Q: What does r2SCAN on HSE06 geometries give for an As–As defect pair (As$_{N}$–As$_{N}$) in wurtzite GaN (P6$_3$mc) (charge +1, spin 1/2, about Cs symmetry, nucleus: Ga with 3 N at 1.92 to 1.93 Å and 1 As at 2.29 Å, 2.29 Å from the atom with the most spin, mean of 2 alike) (remark: the isotropic part lacks core polarization; in a test radical the isotropic part was over 25% off the all-electron value)?
A: The isotropic ⁶⁹Ga hyperfine coupling a is -23.9 MHz and the axial ⁶⁹Ga hyperfine coupling b (A∥ = a + 2b) is -1.35 MHz.